Computed values

Calculations on ZrTi5O2 [Imm2] with DFT-PBEsol (remark: doubtful: the cell and its end members may not have kept one structure) yield an energy of mixing from Zr3O and Ti3O in the R-3c structure of 0.343 meV/atom.